{"formula": "Ta(CH₃)₃Cl₂ adsorbate on the Al termination of Al₃Ta(110) with an existing C₂H₅ adlayer (5.0 C₂H₅ nm⁻²)", "case": "A = 1.4 nm²", "xc": "rev-vdW-DF2", "intra-adsorbate Ta–C bond length [angstrom]": 2.15, "longest Ta–Cl bond in the adsorbed species [angstrom]": 2.33}